Within r2SCAN+rVV10, the barium gadolinium titanium sulfide Ba₃GdTiS₆ (R-3c, no. 167) is found to have an average Bader charge of Ba of 1.48 e, an average Bader charge of Gd of 1.85 e, an average Bader charge of Ti of 1.73 e and an average Bader charge of S of -1.34 e.
MgVP₂O₇ (C2, no. 5) was studied in r2SCAN+U, where its average Bader charge of Mg equals 1.79 e, its average Bader charge of V equals 1.59 e, its average Bader charge of P equals 3.91 e and its average Bader charge of O equals -1.60 e.
Y3In3ZrSe8 (R-3m) was studied in r2SCAN+rVV10, where its average Bader charge of Y equals 1.93 e, its average Bader charge of In equals 0.68 e, its average Bader charge of Zr equals 2.04 e and its average Bader charge of Se equals -1.23 e.
Nb4GeC2N (P-6m2) was studied in r2SCAN meta-GGA, where its average Bader charge of Nb equals 1.58 e, its average Bader charge of Ge equals -0.87 e, its average Bader charge of C equals -1.90 e and its average Bader charge of N equals -1.66 e.